Simulation summary

compound, system, method, remark, result
gaseous WOF4, name: tetrafluorooxotungsten, binary-encounter-Bethe (BEB) theory on G0W0 levels//ωB97X-D3(BJ), not checked against measurements, total electron-impact ionization cross section at 15 eV 0.0384 Å²; total electron-impact ionization cross section at 20 eV 1.33 Å²; total electron-impact ionization cross section at 30 eV 4.34 Å²; total electron-impact ionization cross section at 50 eV 7.62 Å²; total electron-impact ionization cross section at 70 eV 9.05 Å²; total electron-impact ionization cross section at 100 eV 9.75 Å²
gaseous TaF5(PH3), name: pentafluoro(phosphine)tantalum, binary-encounter-Bethe (BEB) theory on G0W0 levels//ωB97X-D3(BJ), not checked against measurements, total electron-impact ionization cross section at 15 eV 0.266 Å²; total electron-impact ionization cross section at 20 eV 2.64 Å²; total electron-impact ionization cross section at 30 eV 7.04 Å²; total electron-impact ionization cross section at 50 eV 11.4 Å²; total electron-impact ionization cross section at 70 eV 13.2 Å²; total electron-impact ionization cross section at 100 eV 13.8 Å²
gaseous ReO3H, name: hydridotrioxorhenium, binary-encounter-Bethe (BEB) theory on Hartree-Fock orbitals with an ωB97M-V threshold, not checked against measurements, total electron-impact ionization cross section at 15 eV 0.418 Å²; total electron-impact ionization cross section at 20 eV 1.77 Å²; total electron-impact ionization cross section at 30 eV 4.39 Å²
gaseous RuF3(OH), name: trifluoro(hydroxo)ruthenium, binary-encounter-Bethe (BEB) theory on G0W0 levels//ωB97X-D3(BJ), not checked against measurements; a ground state's spin is unsure, total electron-impact ionization cross section at 15 eV 0.340 Å²; total electron-impact ionization cross section at 20 eV 2.10 Å²; total electron-impact ionization cross section at 30 eV 5.24 Å²; total electron-impact ionization cross section at 50 eV 8.45 Å²; total electron-impact ionization cross section at 70 eV 9.74 Å²; total electron-impact ionization cross section at 100 eV 10.3 Å²